HSE06 ΔSCF on r2SCAN+rVV10 geometries gives a surface Hf atom (bonded to 4 F and 4 O; 2.2 Å below the adsorbate-free surface's top heavy atom) beside intact adsorbed PH3 on fluorinated ($\bar{1}$11) facet of m-HfO$_{2}$ (θ_F = 18.3 nm⁻²) (θ = 0.76 nm⁻²) (remark: its lab check passed, but had no case like this; the surface is metastable, as it has a lower form; a bond of the surface opens; less sure for a transition metal in a compound) a Hf 4f7/2 chemical shift referenced to the substrate's own Hf 4f7/2 line of 1.04 eV.